Computed values

A Zn atom (bonded to 4 O at 1.92 to 2.04 Å) in melt-quenched amorphous InGaZnO4 (quench rate 270 K/ps) (quenched, defect-free, sample ID 6) was studied in LAK on r2SCAN geometries (remark: such values missed their lab check; a learned potential made the glass), where its nuclear quadrupole coupling constant C_Q of ⁶⁷Zn equals 30.0 MHz.